DFT results

At the r2SCAN+rVV10 level, platinum ditelluride (PtTe<sub>2</sub>) [P6<sub>3</sub>mc] shows a 5d-projected electron count per Pt site in the occupied bands of 8.7, a band center ε_5d − E<sub>F</sub> of occupied Pt states of -4.47 eV, a 5s-projected electron count per Te site in the occupied bands of 1.9, a band center ε_5s − E<sub>F</sub> of occupied Te states of -12.07 eV, a 5p-projected electron count per Te site in the occupied bands of 4.1 and a band center ε_5p − E<sub>F</sub> of occupied Te states of -3.82 eV. At the r2SCAN+rVV10 level, CsTaS3 [P63mc] shows a ΔE<sub>f</sub> of -1.36 eV atom⁻¹. At the DFT-r2SCAN level, TaNb6Mo5 [Cmmm] shows a volume-normalised absorption cross-section of a small spherical particle in water over 400–700 nm of 11 μm²/μm³ and a volume-normalised absorption cross-section of a small spherical particle in water over 700–1350 nm of 3.9 μm²/μm³. According to DFT-r2SCAN, La<sub>2</sub>Mg<sub>4</sub>RuPt [Amm2] has a density of states at the Fermi level of 0.64 per eV per atom. At the DFT-r2SCAN level, LaNiIrGa<sub>2</sub> [I-4m2] shows a calculated band-gap energy (incl. SOC) of 0.00 eV. According to r2SCAN+U, CaMn(SeO4)2 [R-3] has a CBM effective mass of 0.48 m_e. According to DFT-r2SCAN, Sc3GaAl2 [P4/mmm] has a density of states at the Fermi level of 0.38 per eV per atom. At the DFT-r2SCAN level, RbLiZn<sub>3</sub>O<sub>4</sub> [Cm] shows a conduction-band effective mass 18° off the bc-plane normal of 0.30 m_e, an electron effective mass along the b axis of 0.31 m_e and an effective mass m<sub>n</sub>* for electrons 18° away from the c axis of 0.38 m_e. According to DFT-r2SCAN, Hf<sub>4</sub>CuGe<sub>4</sub> [C2/m] has an avg. Im ε<sub>inter</sub> for λ from 800 to 2500 nm of 28. At the DFT-r2SCAN level, Ni<sub>4</sub>PdPt<sub>5</sub> [Pmmm] shows a resistivity–mean free path product along the worst axis of 9.79 ×10⁻¹⁶ Ω m² and a degree of transport spin polarisation of 27 %. According to DFT-r2SCAN, NiCuAl [Pnma] has a Ni 3d PDOS at E<sub>F</sub> (states/eV/Ni atom) of 0.42, a Cu 3d PDOS at E<sub>F</sub> (states/eV/Cu atom) of 0.083 and an Al 3p PDOS at E<sub>F</sub> (states/eV/Al atom) of 0.27. At the r2SCAN+U+rVV10 level, Tl2AgMnBr6 [C2/m, No. 12] shows a DOS at E<sub>F</sub> with SOC of 0.14 per eV per atom. According to DFT-r2SCAN, Sr<sub>2</sub>GaAl<sub>7</sub> [P-4m2] has a reflectivity at 450 nm of 65 %, a reflectivity at 550 nm of 60 %, a reflectivity at 633 nm of 59 % and a reflectivity at 650 nm of 59 %. According to r2SCAN+rVV10, PbSc<sub>2</sub>Te<sub>4</sub> [Cmcm] has a closest Sc–Te contact distance of 2.90 Å and a closest Pb–Te contact distance of 3.08 Å. According to DFT-r2SCAN, Sc<sub>5</sub>Sb<sub>2</sub>Te<sub>2</sub> [Cmce] has a total spin magnetic moment with spin-orbit coupling of 0.54 μB per formula unit. At the r2SCAN+rVV10 level, Sr<sub>3</sub>GeBr<sub>2</sub> [Immm] shows a ΔE(VB1–VB2) of 0.64 eV.